DFT results

r2SCAN gives rhombohedral ordered CdSe0.5Te0.5 (space group R-3m) a density of states within about 0.2 eV of the Fermi level of 0.244 states/eV per atom and a mean Fermi velocity of 4.031 10⁵ m/s.